DFT results

formula & space group & functional & total magnetic moment per atom [μB per atom] & experiment \\
\hline
Pd$_3$Bi$_2$S$_2$ & I2$_1$3 & r2SCAN & 0.00 & - \\
CdHfO$_3$ (cadmium hafnate) & R$\bar{3}$ & r2SCAN & 0.00 & - \\
Ba$_2$PtH & P3m1 & r²SCAN+rVV10 & 0.00 & - \\
body-centered tetragonal zinc oxide & - & HSE06 & 0.00 & ZnO (P63mc): saturation moment per atom = 0.0045 μB (298 K, defect-induced, 480 nm sputtered oxygen-tuned film; thicker films diamagnetic, SQUID magnetometry) \\